Simulation summary

r2SCAN gives C on Si's site near the interface of SiO2 on 4H-SiC(1-100) (0.3 Å into the amorphous SiO2 from interface 1, at a site bonded to 1 C + 3 O) (remark: one site in one model; a metastable level in HSE06; includes a wider rearrangement of the stack; involves a charge that breaks a bond of the interface's own; the same calculation in HSE06 missed its lab check) a transition level above valence band of 4H-SiC (-1/-2) of 1.50 eV.
HSE06 predicts that an O vacancy with added H near the Al2O3/4H-SiC(0001) interface (0.8 Å into the a-Al2O3 from interface 1, (0001) Si face of 4H-SiC in contact with Al2O3) (remark: one site in one model; a metastable level; the passivant doesn't stay bonded at the defect; this method missed its lab check) has a transition level above valence band of 4H-SiC (+3/+2) of 0.89 eV.